Simulation summary

We ran r2SCAN meta-GGA on the Ba-Mg compound Ba₆Mg₇ (space group #166) and found that its volume is 39 Å³ per atom.
When NiPtZn3 (space group C2/c) is calculated with r2SCAN meta-GGA, the permittivity at 633 nm (ε1) is -5.1 and the permittivity at 633 nm (ε2) is 17.
We ran r2SCAN meta-GGA on the Mg-Pd-Pt compound Mg₆PdPt₂ (space group #164) and found that its width of hyperbolic range is 0.00 eV and its mean interband ε2 from 800 to 2500 nm is 31.
When the Ca-Ag-Zn compound CaAg₂Zn₂ (space group #139) is calculated with r2SCAN meta-GGA, the nearest neighbours (Zn–Zn) is 2.44 Å, the nearest neighbours (Ag–Zn) is 2.63 Å and the nearest neighbours (Ca–Zn) is 3.24 Å.